Simulation summary

formula, space group, theory, result
YMg6Ni6, No. 71, r²SCAN, interband ε2 (0.5 eV) 86; interband ε2 (0.75 eV) 48; interband ε2 (1 eV) 35; interband ε2 (1.25 eV) 29; interband ε2 (1.5 eV) 27; interband ε2 (2 eV) 14
SrAgTaS4, No. 11, HSE06, calculated least direct gap 3.15 eV; calculated band gap with spin-orbit coupling 2.86 eV; calculated least direct gap with spin-orbit coupling 3.13 eV
MgIrB, No. 187, r²SCAN, resistivity times mean free path along worst axis 11.3 ×10⁻¹⁶ Ω m²
ordered Cs2AgSb0.5P0.5, No. 38, r²SCAN+rVV10, gap slope with pressure -74.4 meV/GPa; calculated gap slope with log volume 1.40 eV; calculated least direct gap slope with log volume 0.83 eV; hydrostatic bulk modulus 18.8 GPa